{"compound": "zinc selenide (ZnSe)", "space_group": "R3m", "system": "(11-20) face, 4.0 Å thick layer", "method": "PET-MAD-S 1.6 (machine-learned potential)", "E_surf [J m-2]": 0.35, "experimental value": "ZnSe (F-43m): surface energy = 0.6 J/m² ((110) face, fracture energy, fracture experiments)"}
{"compound": "NiGa3 intermetallic", "space_group": "P42/mnm", "method": "PBEsol+DMFT", "calculated electronic band gap [eV]": 0.00}
{"compound": "hafnium antimonide Hf3Sb", "space_group": "I-4", "method": "HSE06", "calculated electronic band gap [eV]": 0.00}
{"compound": "Al2B4PAs5", "space_group": "Cm", "system": "neutral As vacancy (site 4 of 5), 36-atom cell, from the pure elements", "method": "HSE06", "remark": "doubtful: it includes the strain energy of another functional's geometry", "defect formation enthalpy ΔH_f [eV]": 2.93}
{"compound": "Ti4SiC2S (11-20) surface", "space_group": "P-6m2", "system": "6.2 Å thick layer", "method": "LDA", "E_vac − E_F [eV]": 3.55}
{"compound": "V4Fe4Ir5 intermetallic", "space_group": "I4/m", "system": "(1 0 0) face, 4.7 Å thick layer", "method": "r2SCAN", "remark": "doubtful", "DOS near E_F (about ±0.2 eV) [states/eV per atom]": 0.597, "DOS spin polarization near E_F [%]": -12.07, "largest local spin magnetic moment μ_spin [μB]": 3.174}
{"compound": "scheelite-type yttrium orthovanadate", "method": "AM05+U", "calculated largest eigenvalue gap in the neighborhood of the Fermi level [eV]": 3.173, "calculated electronic gap between occupied and empty levels [eV]": 3.173, "experimental value": "YVO4 (I41/amd): band gap = 3.8 eV"}
{"compound": "Sc5PtAu4", "space_group": "P4/mmm", "system": "(101) surface, 13.2 Å film", "method": "HSE06", "DOS near E_F (about ±0.2 eV) [states/eV per atom]": 0.462}
{"compound": "barium strontium rhenium oxide Ba2SrReO6", "space_group": "C2/m", "method": "r2SCAN", "heat of formation [eV per atom]": -2.69}
{"compound": "LiZr3", "space_group": "I4/mmm", "system": "Hf substituting for Li, 1 in 8", "method": "PBEsol", "substitutional energy [eV]": -0.61}
{"compound": "tungsten vanadium selenide W2VSe6", "space_group": "Cm", "method": "r2SCAN+D3(BJ)", "D_calc [g/cm^3]": 8.155, "average nearest-neighbor distance [angstrom]": 2.500, "lattice parameter a [angstrom]": 12.88, "b-axis length [angstrom]": 3.308, "c-axis lattice parameter [angstrom]": 9.965, "lattice parameter β (conventional cell) [degrees]": 121.1}
{"compound": "C15 NbCr2", "system": "substitutional Cu impurity at the Cr site (CuCr), 1 out of 16", "method": "MACE-MPA-0 (machine-learned potential)", "substitutional energy [eV]": 0.67}